Q: What does Boltzmann equation in r²SCAN+U give for mercury ferrite [#227] (remark: without scattering by spins)?
A: The ratio of κ_ph along the most conductive direction to that along the least conductive (300 K, Boltzmann equation, r²SCAN+U) is 1.00, the lattice thermal conductivity along the least conductive direction at 300 K (BTE, r2SCAN+U) is 3.87 W m-1 K-1 and the r2SCAN+U BTE lattice thermal conductivity κ_lat at 300 K, averaged over x, y and z is 3.87 W m-1 K-1.

Task: estimate the Boltzmann equation in r²SCAN+U result for Cu2Fe2Ge4O13 [P21/m] (remark: without scattering by spins).
Answer: ratio of κ_ph along the most conductive direction to that along the least conductive (300 K, Boltzmann equation, r²SCAN+U) 1.39, lattice thermal conductivity along the least conductive direction at 300 K (BTE, r2SCAN+U) 2.85 W m-1 K-1 and isotropically averaged lattice contribution to the thermal conductivity at 300 K (DFT+U, r2SCAN functional) 3.24 W m-1 K-1

Task: estimate the Boltzmann equation in r²SCAN+U result for manganese aluminate spinel [#227] (remark: without scattering by spins).
Answer: ratio of κ_ph along the most conductive direction to that along the least conductive (300 K, Boltzmann equation, r²SCAN+U) 1.00, lattice thermal conductivity along the least conductive direction at 300 K (BTE, r2SCAN+U) 18.74 W m-1 K-1 and isotropically averaged lattice contribution to the thermal conductivity at 300 K (DFT+U, r2SCAN functional) 18.74 W m-1 K-1

Q: What does Boltzmann equation in r²SCAN+U give for Na₂Ni₃O₅ [#2] (remark: without scattering by spins)?
A: The ratio of κ_ph along the most conductive direction to that along the least conductive (300 K, Boltzmann equation, r²SCAN+U) is 1.63, the lattice thermal conductivity along the least conductive direction at 300 K (BTE, r2SCAN+U) is 7.20 W m-1 K-1 and the r2SCAN+U BTE lattice thermal conductivity κ_lat at 300 K, averaged over x, y and z is 9.40 W m-1 K-1.

Task: estimate the Boltzmann equation in r²SCAN+U result for NiMn2V3(PO4)6 [R3] (remark: without scattering by spins).
Answer: ratio of κ_ph along the most conductive direction to that along the least conductive (300 K, Boltzmann equation, r²SCAN+U) 1.03, lattice thermal conductivity along the least conductive direction at 300 K (BTE, r2SCAN+U) 2.51 W m-1 K-1 and isotropically averaged lattice contribution to the thermal conductivity at 300 K (DFT+U, r2SCAN functional) 2.55 W m-1 K-1

Q: What does Boltzmann equation in r²SCAN+U give for 8H hexagonal perovskite Ba₂CrTaO₆ (remark: without scattering by spins)?
A: The ratio of κ_ph along the most conductive direction to that along the least conductive (300 K, Boltzmann equation, r²SCAN+U) is 1.08, the lattice thermal conductivity along the least conductive direction at 300 K (BTE, r2SCAN+U) is 5.49 W m-1 K-1 and the isotropically averaged lattice contribution to the thermal conductivity at 300 K (DFT+U, r2SCAN functional) is 5.79 W m-1 K-1.

Task: estimate the Boltzmann equation in r²SCAN+U result for Na₄Cu₃FeO₈ [#166] (remark: without scattering by spins).
Answer: ratio of κ_ph along the most conductive direction to that along the least conductive (300 K, Boltzmann equation, r²SCAN+U) 1.82, lattice thermal conductivity along the least conductive direction at 300 K (BTE, r2SCAN+U) 9.57 W m-1 K-1 and isotropically averaged lattice contribution to the thermal conductivity at 300 K (DFT+U, r2SCAN functional) 14.83 W m-1 K-1

Q: What does Boltzmann equation in r²SCAN+U give for Sr₂VCl₆ [#14] (remark: without scattering by spins)?
A: The ratio of κ_ph along the most conductive direction to that along the least conductive (300 K, Boltzmann equation, r²SCAN+U) is 1.42, the lattice thermal conductivity along the least conductive direction at 300 K (BTE, r2SCAN+U) is 0.81 W m-1 K-1 and the isotropically averaged lattice contribution to the thermal conductivity at 300 K (DFT+U, r2SCAN functional) is 0.95 W m-1 K-1.